Computed values

* Co at the Ru(0001)/bcc Ta(110) coincidence interface, one solute atom per 0.76 nm², matched at 6:5 surface cells, rotated by 19.5°, Ta strained by 0.2% and -1.8%: GGA-PBEsol (remark: the same calculation in r2SCAN missed its lab check; an idealized interface, with no sites tried inside the Ta; the conductor would break within itself first) Rice-Wang strengthening energy per solute atom (positive = strengthening, negative = embrittling), solute remaining on the Ru surface 0.05 eV
* Cu self-diffusion along the coincidence interface of Cu(111) with bcc Ta(110), matched at 14:10 surface cells, rotated by 10.2°, Ta strained by 3.1% and -2.7%: RPBE (remark: the same calculation in r2SCAN missed its lab check; an idealized interface) V_Cu formation energy 0.58 eV, energy of formation of a Cu self-interstitial 1.21 eV
* the gas-phase reaction TaF4(NEtMe) → TaF4 + NEtMe: a collision-limit estimate on PBE0-D3(BJ) (remark: not checked against measurements) log10 of the upper limit to the high-pressure-limit rate constant (s⁻¹) at 200 °C -18.4, log10 of the upper limit to the high-pressure-limit rate constant (s⁻¹) at 300 °C -11.8, log10 of the upper limit to the high-pressure-limit rate constant (s⁻¹) at 400 °C -7.1
* HF2⁻-mediated Si–N bond breaking in the SiF3-NHSiH3 cluster model of silicon nitride in water, 3 further explicit waters, etchant at 1 mol/L, associative path: ωB97M-V/SMD//B3LYP-D4 (remark: this method missed its lab check; the vibrations don't confirm a saddle) Gibbs free energy of the first transition state (Si-F bond formation) relative to the separated reactants at 25 °C 23.5 kJ mol⁻¹
* dissociative (e,2e) reaction of gas-phase BN yielding N⁺ and atomic B, parent molecule: boron mononitride: CCSD(T)//ωB97X-D3(BJ) (remark: not checked against measurements) thermodynamic threshold energy at 0 K 18.83 eV
* gas-phase ion-pair formation e⁻ + CoCp(N2) → CoCp⁻ + N2⁺ + e⁻: B2GP-PLYP-D3(BJ)//ωB97X-D3(BJ) (remark: not checked against measurements; a structure keeps a stray imaginary mode) thermodynamic threshold energy at 0 K 15.98 eV
* monoclinic HfO2, substitutional arsenic on the oxygen site, on the O site with 4 Hf neighbours at a mean 2.20 Å, net spin 0 μB at charge +5 and 1 μB at charge +4, in a metastable form at charge +5: HISS (remark: it has rearranged away from the named sites; one charge is never the lowest (negative U); an unsure charge correction; such values missed their lab check) E_em for electron capture at q = +5 (vertical, if radiative) 1.41 eV, vertical absorption energy for exciting an electron from the defect at charge +4 to the conduction band 6.36 eV
* vanadium on Mo's site in free-standing monolayer 2H-MoTe2: HSE (remark: a hybrid suits the metal reservoir poorly; not checked against measurements) zero-charge formation energy from bcc V and bcc Mo metals 0.02 eV
* alpha-quartz SiO2 (P3_221), substitutional chromium on the silicon site, charge -1, spin 3/2, about C2 symmetry, nucleus: O with 1 Si at 1.57 Å and 1 Cr at 1.85 Å, 1.85 Å from the atom with the most spin, mean of 2 alike: HSE PAW-sphere p spin population of the atom 0.021 electrons
* zinc-blende SiC, substitutional nickel on the silicon site, net spin 0 μB at charge +2 and 1 μB at charge +1: DD-r2SCAN + one-dimensional multiphonon theory with HSE06 coupling (remark: such values missed their lab check badly, and real capture can be far faster) hole capture cross-section σ_p at room temperature via direct multiphonon emission, defect charge q = +1 before capture 2.7e-17 cm²
* the sublimation Ag2(thd)2(PEt3)2(s) → Ag2(thd)2(PEt3)2(g), molecular crystal, space group P-1, 2 formula units per primitive cell: PBE0-D4//rev-vdW-DF2 (remark: the same calculation in rev-vdW-DF2 missed its lab check on differences between like compounds) sublimation energy excluding zero-point and thermal contributions 168.6 kJ mol⁻¹, enthalpy of sublimation at 298 K, estimated as the static sublimation energy minus 2RT 163.6 kJ mol⁻¹, D4 London dispersion contribution to the sublimation energy (no vibrations) 200.6 kJ mol⁻¹
* wurtzite ZnO with Cd on 33.3% of the cation sites, stress-free, one quasi-random Zn32Cd16O48 cell: r2SCAN+rVV10 crystallographic density 6.206 g/cm^3, effective polar phonon frequency (⊥ c) 380 cm⁻¹, effective polar phonon frequency along c 354 cm⁻¹
* gaseous Zn(OH)2⁺, doublet, cation of: dihydroxozinc: ωB97X-D3(BJ) shortest Zn–O bond length (central atom to ligand) 1.729 Å, maximum centre-to-ligand Zn–O distance 1.893 Å, O–Zn–O interatomic angle 175 deg
* non-crystalline OsSi, melt-quenched: LDA on PBEsol geometries (remark: not fully relaxed; a learned potential made the glass) g(E_F) 0.42 states/(eV atom), energy above the Pm-3m crystal 0.274 eV/atom
* gaseous SiCl2(OSiMe3)⁺, singlet, cation of: dichloro(trimethylsiloxo)silicon: ωB97X-D3(BJ) Hirshfeld partial charge on the central silicon atom 0.69 e, partial charge per Cl atom (Hirshfeld) 0.09 e, Hirshfeld charge on the trimethylsiloxo ligand 0.13 e
* AlF3 in the amorphous phase, reaction Al* + 3 F* + 2 SiH4(g) → Al vacancy + AlH2F(g) + 2 SiH3F(g) at a top Al atom (originally bonded to 5 F), 1.39 nm² cell: ωB97M-V//r2SCAN+rVV10 (remark: r2SCAN+rVV10 missed its lab check on which materials etch; one site of one small amorphous model) overall reaction energy per atom removed 5.25 eV
* gaseous Ta(NH2)⁻, anion of: amidotantalum: ωB97M-V//ωB97X-D3(BJ) GS spin multiplicity 4
* pair of Ru(0001) electrodes separated by amorphous HfO2, Hf atom (bonded to 5 O at 2.09 to 2.15 Å and 2 Ru at 2.86 to 3.27 Å; 2.0 Å from the defect's centre; 2.6 Å into the amorphous HfO2 from the electrode's outer plane) at an O vacancy (2.2 Å into the amorphous HfO2 from the electrode's outer plane) in a stack: r2SCAN ΔSCF (remark: atoms' shifts narrowly missed their lab check; one small model of the interface; the stack has a lower, rebuilt form; includes a wider rearrangement of the stack; a final state screened by an electron from the metal, up to 1 eV under the poorly screened one; the oxide's binding energies are probably too high) ΔBE (Hf 4f, Fermi-referenced solid minus vacuum-referenced HfF4 gas) -9.26 eV
* single Ta atom on freestanding monolayer 1H-WS2 with one W and three adjacent S atoms removed from the upper face, where it lands from above: r2SCAN+rVV10 Bader charge on the Ta atom 1.39 e, μ_Ta (Hirshfeld) 0.13 Bohr magnetons, total magnetic moment 1 Bohr magnetons, nearest-neighbour Ta–S distance 2.42 Å, nearest-neighbour Ta–W distance 2.69 Å
* initially bare anatase TiO2(101), after replacing 3.4 O per nm² by S, reaction O(surface) + H2S(g) → S(surface) + H2O(g), 1.16 nm² cell: HSE06//r2SCAN+rVV10 (remark: not checked against measurements) mean differential reaction energy over the range from zero to this coverage 0.24 eV, mean ΔE_rxn from 2.6 nm⁻² up to this coverage 0.31 eV
* aqueous reaction Si(NH2)3-N(SiH3)2 + HF + HCl (Si–N cleavage, silicon nitride cluster model), 3 further explicit waters, etchant at 1 mol/L, its parts already together, associative path: LC-ωPBE-D3(BJ)/SMD//B3LYP-D4 (remark: this method missed its lab check) ΔG of the reactant complex vs. separated reactants (25 °C) -33.5 kJ mol⁻¹, Gibbs free energy of the first transition state (Si-O bond formation) relative to the separated reactants at 25 °C -19.8 kJ mol⁻¹, Gibbs free energy at 25 °C of adduct intermediate Int1 referenced to the infinitely separated reactants -39.7 kJ mol⁻¹, ΔG(TS2, 2 H transfers) vs. separated reactants at 25 °C -40.3 kJ mol⁻¹, second-intermediate free energy referenced to the free reactants (adduct, 25 °C) -93.7 kJ mol⁻¹, Gibbs energy ΔG at 25 °C of the third intermediate (an adduct) referenced to infinitely separated reactants -81.2 kJ mol⁻¹
* O-vacancy complex with 2 N in place of 2 neighboring O, near the interface between amorphous HfO2 and the amorphous InGaZn4O7 beneath it, 0.6 Å into the amorphous InGaZn4O7 from interface 1: HSE (remark: one site in one model) spin-only total magnetic moment of the supercell, charge state 0 0.00 Bohr magnetons
* wurtzite ZnO (P6_3mc), substitutional arsenic on the oxygen site, charge +1, spin 1, about C1 symmetry, nucleus: Zn with 3 O at 1.93 to 1.94 Å and 1 As at 2.47 Å, 2.47 Å from the atom with the most spin: PBEsol on HSE06 geometries (remark: the isotropic part lacks core polarization) ⁶⁷Zn isotropic hyperfine interaction A_iso -5.53 MHz, ⁶⁷Zn anisotropic hyperfine constant b (A∥ = a + 2b) 4.08 MHz
* reaction Al(CH3CH(CH2)CH3)2(CH3CH(CH3)O)* → Al(CH3CH(CH2)CH3)2* + CH3CH(CH3)O* on Al-terminated γ-TiAl(110): RPBE//rev-vdW-DF2 energy barrier for the surface reaction from the adsorbed initial state 0.68 eV, transition-state energy relative to the gas-phase reactant 0.39 eV
* Ir(111) with 1.0×10¹⁴ O/cm² on its terrace, etch step *IrO + *O → IrO2(g) (the Ir is an adatom, and takes O from the terrace), 1.02 nm² cell: r2SCAN+rVV10 (remark: not checked against measurements; a structure isn't fully relaxed; the open-shell product is less sure) product desorption energy, starting from its lowest-energy adsorption mode found 4.40 eV
* Al vacancy on Al/Mo-terminated A15 Mo3Al(100), ideal cut, lowest-energy termination: GGA-PBEsol (remark: not checked against measurements; this ideal face wouldn't be stable in equilibrium) effective formation energy (stoichiometric bulk reference, 300 °C) 2.42 eV
* Ge–Si oxidation reaction between HO2⁻ and the GeH2(SiH3)–SiH3 molecular cluster model of SiGe in aqueous solution, no further explicit waters, etchant at 1 mol/L, multistep oxidation: PBE0-D3(BJ)/SMD//B3LYP-D4 (remark: this method missed its lab check; the change with temperature is unreliable; with so few waters the separated reactants lie too high, so the etchant seems too reactive; ωB97M-V's barriers for Ge and SiGe are far above those from measured etch rates) lg(k/s⁻¹) per bond from Eyring theory at 80 °C and c(etchant) = 1 mol/L 7.4
* missing Si atom near the interface of SiO2 with Si(001) (model 3), 2.0 Å into the Si from interface 2, at a site bonded to 4 Si: HSE (remark: one site in one model; one charge is only metastable; the defect moves or rebonds away from this site; includes a wider rearrangement of the stack; not converged with the cell's size; this method missed its lab check; includes rebonding) defect level for the vertical transition from charge +1 to 0, measured from the silicon valence band edge 0.41 eV, reorganisation energy released in charge state 0 after vertical charge transition from +1 1.86 eV, defect level for the vertical transition from charge 0 to +1, measured from the silicon valence band edge -0.12 eV, mass-weighted atomic displacement on charge capture or emission, ΔQ (+1/0) 22.3 amu^½ Å
* D022 Al3Nb (I4/mmm), D022 structure: PBEsol + Boltzmann transport (remark: the same calculation in r2SCAN missed its lab check) a-axis phonon-limited resistivity at 295 K 23.5 μΩ·cm, c-axis phonon-limited resistivity at 295 K 19.4 μΩ·cm, direction-averaged phonon-limited resistivity at 295 K 22.0 μΩ·cm
* clean (100)-oriented TiN surface, reaction [C4H3S]* + Ru(EtCp)2 → EtCp* + [C4H3S]Ru(EtCp)* (Ru(EtCp)2 = bis(ethylcyclopentadienyl)ruthenium) at a full inhibitor layer of thiophene (bound by thiophene → C4H3S* + ½ H2; 3.9 per nm²), less one molecule per cell,, 1.78 nm² cell: r2SCAN+rVV10 (remark: not checked against measurements; from a constrained structure, not a true saddle) apparent barrier (transition state vs. separated reactants) 2.72 eV, activation barrier from the adsorbed state 3.92 eV
* wurtzite Al0.67Sc0.33N with 16.7% La on the cation sublattice, (0001) film at +3% biaxial strain, one quasi-random Al24Sc16La8N48 cell, single domain: GGA-PBEsol (remark: not checked against measurements) elastic modulus C11 189 GPa, elastic modulus C12 111 GPa, elastic modulus C13 108 GPa, elastic modulus C33 148 GPa, elastic modulus C44 83 GPa
* hexagonal KSn2 (P6_3/mmc), r2SCAN structure: GGA-PBEsol ballistic conductance per unit area across the (0001) plane 0.369 ×10¹⁵ S/m², ballistic conductance per unit area across the (10-10) plane 0.420 ×10¹⁵ S/m², ballistic conductance per unit area across the (11-20) plane 0.441 ×10¹⁵ S/m², ballistic conductance per unit area across the (10-11) plane 0.441 ×10¹⁵ S/m²